Simulation summary

1. amorphous Te-Ge (13 at.% Ge, balance Te): r2SCAN+rVV10 (remark: a learned potential made the glass) harmonic phonon specific heat at 500 K 0.205 J/(g K), harmonic phonon specific heat at 600 K 0.206 J/(g K)
2. amorphous aluminum hafnium yttrium oxide (Hf/(Al+Hf+Y) = 0.26, Y/(Al+Hf+Y) = 0.23): r2SCAN+rVV10 (remark: a learned potential made the glass) harmonic phonon specific heat at 100 K 0.161 J/(g K), harmonic phonon specific heat at 150 K 0.254 J/(g K), harmonic phonon specific heat at 200 K 0.332 J/(g K), harmonic phonon specific heat at 250 K 0.392 J/(g K), harmonic phonon specific heat at 300 K 0.438 J/(g K), harmonic phonon specific heat at 400 K 0.499 J/(g K)
3. amorphous PTe (atomic ratio P:Te = 10:90): r2SCAN+rVV10 (remark: a learned potential made the glass) harmonic phonon specific heat at 100 K 0.173 J/(g K), harmonic phonon specific heat at 150 K 0.190 J/(g K), harmonic phonon specific heat at 200 K 0.198 J/(g K), harmonic phonon specific heat at 250 K 0.202 J/(g K), harmonic phonon specific heat at 300 K 0.205 J/(g K), harmonic phonon specific heat at 400 K 0.208 J/(g K)
4. amorphous Ni-Co-P (25 at.% Co and 6 at.% P, balance Ni): r²SCAN (remark: a learned potential made the glass; some cells are partly ordered) harmonic phonon specific heat at 100 K 0.238 J/(g K), harmonic phonon specific heat at 150 K 0.321 J/(g K), harmonic phonon specific heat at 200 K 0.364 J/(g K), harmonic phonon specific heat at 250 K 0.387 J/(g K), harmonic phonon specific heat at 300 K 0.401 J/(g K), harmonic phonon specific heat at 400 K 0.416 J/(g K)
5. amorphous Al59Sc34Hf7 oxide: r2SCAN+rVV10 (remark: a learned potential made the glass) harmonic phonon specific heat at 100 K 0.203 J/(g K), harmonic phonon specific heat at 150 K 0.346 J/(g K), harmonic phonon specific heat at 200 K 0.467 J/(g K), harmonic phonon specific heat at 250 K 0.563 J/(g K), harmonic phonon specific heat at 300 K 0.637 J/(g K), harmonic phonon specific heat at 400 K 0.734 J/(g K)
6. amorphous Si29C32N26H13 (density 2.337 g/cm³): r2SCAN+rVV10 (remark: a learned potential made the glass) harmonic phonon specific heat at 500 K 1.12 J/(g K), harmonic phonon specific heat at 600 K 1.21 J/(g K)
7. amorphous Te-Ge-Se-Si (28 at.% Ge, 22 at.% Se and 20 at.% Si, balance Te): r2SCAN+rVV10 (remark: a learned potential made the glass) harmonic phonon specific heat at 100 K 0.201 J/(g K), harmonic phonon specific heat at 150 K 0.241 J/(g K), harmonic phonon specific heat at 200 K 0.263 J/(g K), harmonic phonon specific heat at 250 K 0.276 J/(g K), harmonic phonon specific heat at 300 K 0.284 J/(g K), harmonic phonon specific heat at 400 K 0.293 J/(g K)
8. amorphous Sb-S-Te (36 at.% S and 24 at.% Te, balance Sb): r2SCAN+rVV10 (remark: a learned potential made the glass) harmonic phonon specific heat at 500 K 0.269 J/(g K), harmonic phonon specific heat at 600 K 0.271 J/(g K)
9. amorphous Fe-P-Si-B (18 at.% P, 14 at.% Si and 5 at.% B, balance Fe): r²SCAN (remark: a learned potential made the glass) harmonic phonon specific heat at 100 K 0.246 J/(g K), harmonic phonon specific heat at 150 K 0.354 J/(g K), harmonic phonon specific heat at 200 K 0.418 J/(g K), harmonic phonon specific heat at 250 K 0.457 J/(g K), harmonic phonon specific heat at 300 K 0.482 J/(g K), harmonic phonon specific heat at 400 K 0.510 J/(g K)
10. amorphous As11Ge11Se62Te16: r2SCAN+rVV10 (remark: a learned potential made the glass) harmonic phonon specific heat at 500 K 0.286 J/(g K), harmonic phonon specific heat at 600 K 0.288 J/(g K)
11. amorphous silicon phosphorus yttrium oxide (P/(Si+P+Y) = 0.25, Y/(Si+P+Y) = 0.12): r2SCAN+rVV10 (remark: a learned potential made the glass) harmonic phonon specific heat at 500 K 0.870 J/(g K), harmonic phonon specific heat at 600 K 0.925 J/(g K)
12. amorphous Se-As-Ga (33 at.% As and 12 at.% Ga, balance Se): r2SCAN+rVV10 (remark: a learned potential made the glass) harmonic phonon specific heat at 500 K 0.320 J/(g K), harmonic phonon specific heat at 600 K 0.322 J/(g K)
13. amorphous Fe-Co-P (18 at.% Co and 10 at.% P, balance Fe): r²SCAN (remark: a learned potential made the glass; some cells are partly ordered) harmonic phonon specific heat at 500 K 0.447 J/(g K), harmonic phonon specific heat at 600 K 0.452 J/(g K)
14. amorphous Co-B-Ti (20 at.% B and 19 at.% Ti, balance Co): r²SCAN (remark: a learned potential made the glass) harmonic phonon specific heat at 500 K 0.499 J/(g K), harmonic phonon specific heat at 600 K 0.508 J/(g K)
15. amorphous SiCN (atomic ratio Si:C:N = 22:64:14, 2.626 g/cc): r2SCAN+rVV10 (remark: a learned potential made the glass) harmonic phonon specific heat at 100 K 0.152 J/(g K), harmonic phonon specific heat at 150 K 0.308 J/(g K), harmonic phonon specific heat at 200 K 0.465 J/(g K), harmonic phonon specific heat at 250 K 0.611 J/(g K), harmonic phonon specific heat at 300 K 0.740 J/(g K), harmonic phonon specific heat at 400 K 0.948 J/(g K)
16. amorphous Ge85Al10La5 oxide: r2SCAN+rVV10 (remark: a learned potential made the glass) harmonic phonon specific heat at 500 K 0.611 J/(g K), harmonic phonon specific heat at 600 K 0.638 J/(g K)
17. amorphous Se-As-Sb-Ga (30 at.% As, 15 at.% Sb and 5 at.% Ga, balance Se): r2SCAN+rVV10 (remark: a learned potential made the glass) harmonic phonon specific heat at 500 K 0.293 J/(g K), harmonic phonon specific heat at 600 K 0.294 J/(g K)
18. amorphous Si59C41 at 2.474 g/cm³: r2SCAN+rVV10 (remark: a learned potential made the glass) harmonic phonon specific heat at 500 K 0.972 J/(g K), harmonic phonon specific heat at 600 K 1.02 J/(g K)
19. amorphous C73H14Si13 at 2.051 g/cm³: r2SCAN+rVV10 (remark: a learned potential made the glass) harmonic phonon specific heat at 100 K 0.191 J/(g K), harmonic phonon specific heat at 150 K 0.353 J/(g K), harmonic phonon specific heat at 200 K 0.516 J/(g K), harmonic phonon specific heat at 250 K 0.672 J/(g K), harmonic phonon specific heat at 300 K 0.815 J/(g K), harmonic phonon specific heat at 400 K 1.06 J/(g K)
20. amorphous ZrAlON (32.9 at.% Zr, 3.7 at.% Al, 47.6 at.% O and 15.9 at.% N): r2SCAN+rVV10 (remark: a learned potential made the glass) harmonic phonon specific heat at 500 K 0.543 J/(g K), harmonic phonon specific heat at 600 K 0.562 J/(g K)
21. amorphous Sb28Se72: r2SCAN+rVV10 (remark: a learned potential made the glass) harmonic phonon specific heat at 100 K 0.209 J/(g K), harmonic phonon specific heat at 150 K 0.239 J/(g K), harmonic phonon specific heat at 200 K 0.253 J/(g K), harmonic phonon specific heat at 250 K 0.260 J/(g K), harmonic phonon specific heat at 300 K 0.264 J/(g K), harmonic phonon specific heat at 400 K 0.268 J/(g K)
22. amorphous BCaON (29 at.% B, 17 at.% Ca, 41 at.% O and 13 at.% N): r2SCAN+rVV10 (remark: a learned potential made the glass) harmonic phonon specific heat at 100 K 0.327 J/(g K), harmonic phonon specific heat at 150 K 0.489 J/(g K), harmonic phonon specific heat at 200 K 0.617 J/(g K), harmonic phonon specific heat at 250 K 0.722 J/(g K), harmonic phonon specific heat at 300 K 0.810 J/(g K), harmonic phonon specific heat at 400 K 0.948 J/(g K)
23. amorphous B0.5N0.5:H (8 at.% H, 2.975 g/cc): r2SCAN+rVV10 (remark: a learned potential made the glass; the glass is under strong stress) harmonic phonon specific heat at 500 K 1.35 J/(g K), harmonic phonon specific heat at 600 K 1.53 J/(g K)
24. amorphous gallium indium tungsten oxide (In/(Ga+In+W) = 0.31, W/(Ga+In+W) = 0.19): r2SCAN+rVV10 (remark: a learned potential made the glass) harmonic phonon specific heat at 100 K 0.174 J/(g K), harmonic phonon specific heat at 150 K 0.251 J/(g K), harmonic phonon specific heat at 200 K 0.310 J/(g K), harmonic phonon specific heat at 250 K 0.354 J/(g K), harmonic phonon specific heat at 300 K 0.388 J/(g K), harmonic phonon specific heat at 400 K 0.432 J/(g K)
25. amorphous Se-Ge (28 at.% Ge, balance Se): r2SCAN+rVV10 (remark: a learned potential made the glass) harmonic phonon specific heat at 500 K 0.316 J/(g K), harmonic phonon specific heat at 600 K 0.318 J/(g K)
26. amorphous Se-Te-Sb-Ge (12 at.% Te, 11 at.% Sb and 10 at.% Ge, balance Se): r2SCAN+rVV10 (remark: a learned potential made the glass) harmonic phonon specific heat at 100 K 0.206 J/(g K), harmonic phonon specific heat at 150 K 0.240 J/(g K), harmonic phonon specific heat at 200 K 0.255 J/(g K), harmonic phonon specific heat at 250 K 0.264 J/(g K), harmonic phonon specific heat at 300 K 0.269 J/(g K), harmonic phonon specific heat at 400 K 0.274 J/(g K)
27. amorphous Ta40Ti36Si24: r²SCAN (remark: a learned potential made the glass) harmonic phonon specific heat at 100 K 0.143 J/(g K), harmonic phonon specific heat at 150 K 0.188 J/(g K), harmonic phonon specific heat at 200 K 0.212 J/(g K), harmonic phonon specific heat at 250 K 0.227 J/(g K), harmonic phonon specific heat at 300 K 0.235 J/(g K), harmonic phonon specific heat at 400 K 0.245 J/(g K)
28. amorphous indium zinc zirconium oxide (In0.79Zn0.11Zr0.1O1.495): r2SCAN+rVV10 (remark: a learned potential made the glass) harmonic phonon specific heat at 500 K 0.434 J/(g K), harmonic phonon specific heat at 600 K 0.446 J/(g K)
29. amorphous B0.342C0.658:H (27 at.% H, 2.007 g/cc): r2SCAN+rVV10 (remark: a learned potential made the glass) harmonic phonon specific heat at 100 K 0.198 J/(g K), harmonic phonon specific heat at 150 K 0.395 J/(g K), harmonic phonon specific heat at 200 K 0.608 J/(g K), harmonic phonon specific heat at 250 K 0.823 J/(g K), harmonic phonon specific heat at 300 K 1.03 J/(g K), harmonic phonon specific heat at 400 K 1.39 J/(g K)
30. amorphous SiBaBLaON (31.1 at.% Si, 2.2 at.% Ba, 1.9 at.% B, 1.9 at.% La, 49.1 at.% O and 13.9 at.% N): r2SCAN+rVV10 (remark: a learned potential made the glass) harmonic phonon specific heat at 100 K 0.221 J/(g K), harmonic phonon specific heat at 150 K 0.344 J/(g K), harmonic phonon specific heat at 200 K 0.450 J/(g K), harmonic phonon specific heat at 250 K 0.539 J/(g K), harmonic phonon specific heat at 300 K 0.615 J/(g K), harmonic phonon specific heat at 400 K 0.729 J/(g K)
31. amorphous aluminum lanthanum oxide (Al0.69La0.31O1.5): r2SCAN+rVV10 (remark: a learned potential made the glass) harmonic phonon specific heat at 100 K 0.198 J/(g K), harmonic phonon specific heat at 150 K 0.304 J/(g K), harmonic phonon specific heat at 200 K 0.391 J/(g K), harmonic phonon specific heat at 250 K 0.460 J/(g K), harmonic phonon specific heat at 300 K 0.513 J/(g K), harmonic phonon specific heat at 400 K 0.586 J/(g K)
32. amorphous Se-As (12 at.% As, balance Se): r2SCAN+rVV10 (remark: a learned potential made the glass) harmonic phonon specific heat at 500 K 0.312 J/(g K), harmonic phonon specific heat at 600 K 0.314 J/(g K)